{"compound": "cobalt metal (Co)", "space_group": "P6₃/mmc, #194", "system": "brittle cleavage along a (0001) sheet of Se solutes occupying Co lattice sites, 1 Se per 4 primitive in-plane unit cells (planar density 4.78 × 10¹⁴ cm⁻²), electrically neutral cell, fracture plane between layers initially 1.98 Å apart", "method": "r2SCAN+rVV10 on rescaled PBEsol geometries", "remark": "not checked against measurements", "change in the work of rigid separation from the pure host value, per selenium atom [eV]": -2.10, "σ_max of the rigid traction–separation curve (estimated at the PBEsol peak position) [GPa]": 23.4, "relative shift of the maximum traction from the pure-crystal value, estimated at the opening of maximum traction in PBEsol [%]": -36.5}